Simulation summary

compound; space group; method; refractive index perpendicular to the c axis at 589 nm; index of refraction for c-polarized light (589 nm)
NpF5 (neptunium(V) fluoride); I4/m; r2SCAN+rVV10 shifted to the HSE06 gap; 1.69; 1.55
Sr2TiO3F2; P4/nmm; r2SCAN shifted to the HSE06 gap; 1.85; 1.84